First-principles data

Calculations on solid Cu(C7H11N2)(C6H12) (C7H11N2 has SMILES CC([NH-])=CC1=NCCC1, C6H12 has SMILES C=CC(C)(C)C) (molecular crystal, space group P212121, 4 formula units per primitive cell) with r2SCAN-D4//rev-vdW-DF2 (remark: the same calculation in rev-vdW-DF2 missed its lab check on differences between like compounds; melting and decomposition are ignored; this method overstates metal-organics' vapor pressures, on average over tenfold) yield a log10 of the vapor pressure in Pa (25 °C) of -0.9, a log10 of the vapor pressure in Pa (75 °C) of 1.7, a log10 of the vapor pressure in Pa (125 °C) of 3.6, a log10 of the vapor pressure in Pa (175 °C) of 5.0 and a sublimation temperature at a vapor pressure of 1 Torr of 359 K.